Simulation summary

r2SCAN meta-GGA gives Si:In (Fd-3m, 3.12 at.% substitutional, N_In = 1.5×10²¹ cm⁻³) (periodic dopants in the neutral charge state, lattice vectors of the r2SCAN-relaxed undoped host, spin-orbit effects omitted) (remark: not checked against measurements; the mass is rough, as the band is strongly mixed) a band velocity at E$_{F}$ normalised to the undoped value after correction for band folding by the dopant array of 0.99. LAK on r2SCAN geometries predicts that F-43m SiGe containing 7.3×10²⁰ cm⁻³ of Ga_Si defects (3.12% of Si sites) (long-range-ordered alloy, regularly spaced neutral dopants, constrained to the pristine r2SCAN cell, no SO coupling) (remark: not checked against measurements) has a band velocity at E$_{F}$ normalised to the undoped value after correction for band folding by the dopant array of 1, an unfolded-band spectral weight at k$_{F}$ of 90 %, a Ga contribution to the band at the Fermi level of 4.9 % and a projected weight of the undoped band on the atom to be replaced, at the Fermi surface of 1.3 %. LAK on r2SCAN geometries gives InGaZnO4 (R3m) with Tl on 6.25% of the In sites (7.7×10²⁰ cm⁻³) (crystal with Ga and Zn in separate layers, periodic array of neutral dopants, at the undoped r2SCAN lattice, no spin-orbit coupling) (remark: not checked against measurements) a v$_{doped}$/v$_{undoped}$ (conduction band velocity, supercell folding corrected, at the filling level for one electron per dopant) of 0.93, a retained spectral weight (unfolded conduction band, at the level for 1 electron/dopant) of 90 %, a relative Tl weight in conduction-band states at the one-electron-per-dopant filling level of 11 % and a host CB weight on the substitution site before doping (at E$_{F}$ for one electron per dopant) of 1.8 %. TASK on r2SCAN geometries gives R3m InGaZnO$_{4}$ with Ca substituted for 6.25% of the Zn atoms (7.7×10²⁰ cm⁻³) (crystal with separate Ga and Zn layers, neutral dopants in a periodic supercell, undoped r2SCAN lattice parameters, without SOC) (remark: not checked against measurements) a v$_{doped}$/v$_{undoped}$ (conduction band velocity, supercell folding corrected, at the filling level for one electron per dopant) of 0.99, a retained spectral weight (unfolded conduction band, at the level for 1 electron/dopant) of 98 %, a relative Ca weight in conduction-band states at the one-electron-per-dopant filling level of 0.1 % and a host CB weight on the substitution site before doping (at E$_{F}$ for one electron per dopant) of 0.5 %.